DFT results

Sc4As3Te (Cmmm); Eliashberg theory (on r2SCAN's linear response, with PBEsol's spin-orbit correction); Sommerfeld coefficient γ in r2SCAN, with any correction for spin-orbit coupling: 5.95 mJ/(mol K²); superconducting temperature by anisotropic Eliashberg theory in r2SCAN, with any correction for spin-orbit coupling: 0.0 K; electron-phonon coupling λ: 0.18; superconducting temperature by isotropic Eliashberg theory in r2SCAN, with any correction for spin-orbit coupling: 0.0 K; product of λ and the phonons' mean square energy in r2SCAN, with any correction for spin-orbit coupling: 104 meV²; logarithmic mean energy of the phonons that couple: 21.9 meV
Nb4MoGaAl2 (Fmmm); anisotropic Eliashberg theory in r2SCAN; superconducting temperature by anisotropic Eliashberg theory in r2SCAN, with any correction for spin-orbit coupling: 4.5 K